{"compound": "NbO8Ti2V", "space_group": "C2/m", "system": "P = 6 GPa", "method": "DFT-PBE", "magnetization M [μB per atom]": 0.17}
{"compound": "CoFeNi2", "space_group": "Pmma", "system": "(001) in-plane biaxial strain of -0.8%", "method": "DFT-PBEsol", "a [Å]": 4.880, "b lattice parameter [Å]": 3.447, "length of lattice vector c [Å]": 4.965, "volumetric mass density [g/cc]": 9.231, "mean nearest-neighbour (NN) spacing [Å]": 2.438, "distance from cobalt to the closest atom in its first coordination shell [Å]": 2.436}
{"compound": "CsRbSCl6", "space_group": "I-4m2", "method": "LAK", "calculated electronic band gap [eV]": 2.37}
{"compound": "LiHg6Cd", "space_group": "P4/mmm", "system": "on the lattice of LiAu6Cd", "method": "AM05", "density of states N(E) averaged over approximately E_F ± 0.2 eV [states/eV per atom]": 0.234}
{"compound": "Mg2GeSnO6", "space_group": "R3", "method": "SevenNet-0+D3(BJ) (machine-learned potential)", "G_H [GPa]": 75.93, "VRH Young's modulus [GPa]": 196.2, "C11 [GPa]": 298.3, "C12 [GPa]": 132.7, "C13 [GPa]": 88.18, "C33 [GPa]": 227.8}
{"compound": "Ge4SiSn3", "space_group": "P3m1", "method": "DFT-PBE", "a [Å]": 4.260, "length of lattice vector c [Å]": 14.19, "volumetric mass density [g/cc]": 5.025, "mean nearest-neighbour (NN) spacing [Å]": 2.573, "distance from germanium to the closest atom in its first coordination shell [Å]": 2.462, "longest Ge bond length in the first coordination shell [Å]": 2.676}
{"compound": "AgCl2Na", "space_group": "R-3m", "method": "PBE+D3(BJ)", "ΔE_f [eV atom⁻¹]": -1.24}
{"compound": "CN2TaW2", "space_group": "P3m1", "method": "MACE-MPA-0 (machine-learned potential)", "lowest optical phonon frequency at Γ (imaginary shown as negative) [cm^-1]": 78.80}
{"compound": "BaZnF2Cl2", "space_group": "R-3m", "method": "HSE06@PBE", "calculated lowest direct bandgap [eV]": 5.422}
{"compound": "AlCd3", "space_group": "P-6m2", "system": "cell parameters taken from In3Al", "method": "revPBE", "remark": "doubtful", "density of states N(E) averaged over approximately E_F ± 0.2 eV [states/eV per atom]": 0.384, "mean Fermi velocity ⟨v_F⟩ [10⁵ m/s]": 11.24}
{"compound": "V6CN5", "space_group": "P2/m", "system": "-1% biaxial strain in the (001) plane", "method": "GFN1-xTB (tight binding)", "volume per atom [Å³/atom]": 8.3}
{"compound": "RuCoSi2", "space_group": "P21", "system": "-4.5% biaxial strain in the (001) plane, other dimensions held", "method": "DFT-r2SCAN", "density of states N(E) averaged over approximately E_F ± 0.2 eV [states/eV per atom]": 0.632}
{"compound": "cubic rubidium selenide", "method": "DFT-PBEsol", "volumetric mass density [g/cc]": 3.295, "mean nearest-neighbour (NN) spacing [Å]": 3.446, "a [Å]": 7.957, "⟨d_NN⟩ (Se site, 8-fold coordination) [Å]": 3.446, "measured": "density = 3.22 g/cm³ (cubic, 298 K), a = 8.01 Å (cubic)"}
{"compound": "SrCo2ZrO6", "space_group": "P4/mmm", "system": "at 3 GPa", "method": "optB88-vdW", "remark": "doubtful", "density of states N(E) averaged over approximately E_F ± 0.2 eV [states/eV per atom]": 0.442}
{"compound": "N5NbTi4", "space_group": "I4/m", "system": "(001) in-plane biaxial strain of +3%", "method": "DFT-r2SCAN", "a [Å]": 6.964, "length of lattice vector c [Å]": 4.222, "volumetric mass density [g/cc]": 5.749, "mean nearest-neighbour (NN) spacing [Å]": 2.111, "distance from titanium to the closest atom in its first coordination shell [Å]": 2.111, "longest Ti bond length in the first coordination shell [Å]": 2.257}
{"compound": "SnSe2", "system": "sheet", "method": "HSE03", "electron affinity (EA) [eV]": 5.22}
{"compound": "GeHf2Si3Zr2", "space_group": "Pm", "system": "(001) in-plane biaxial strain of -1.2%", "method": "PET-MAD-S 1.6 (machine-learned potential)", "volume per atom [Å³/atom]": 17.3}
{"compound": "CoCuSb6", "space_group": "Pmn21", "system": "+1.5% uniaxial strain parallel to [010]", "method": "PBE+D3(BJ)", "longest Co bond length in the first coordination shell [Å]": 2.693, "mean transverse normal strain [%]": -0.717}
{"compound": "BaCF2O3Zn", "space_group": "P63/m", "system": "(10-10) in-plane biaxial strain of +1.5%", "method": "DFT-PBEsol", "strain energy [meV/atom]": 1.364, "avg. in-plane stress (+ = tension) [GPa]": 1.459}
{"compound": "Ti3SiO8", "space_group": "P2/m", "method": "DFT-PBEsol", "distance from titanium to the closest atom in its first coordination shell [Å]": 1.902, "longest Ti bond length in the first coordination shell [Å]": 2.013}
{"compound": "ZrSiGeC", "space_group": "R3m", "method": "DFT-PBE", "ΔE_f [eV atom⁻¹]": -0.02}
{"compound": "rhombohedral Ba2BiO6Ta", "system": "(0001) in-plane biaxial strain of -3%", "method": "DFT-PBEsol", "m_h* (harmonic average over directions) [m0]": 0.393}
{"compound": "HfZrO4", "space_group": "P-4m2", "method": "DFT-PBEsol", "lowest optical phonon frequency at Γ (imaginary shown as negative) [cm^-1]": 98.36, "average electronic part of the relative permittivity": 5.365}
{"compound": "LaO6ScY2", "space_group": "R3", "system": "-1% uniaxial strain parallel to [11-20]", "method": "DFT (LDA)", "volume per atom [Å³/atom]": 13.5}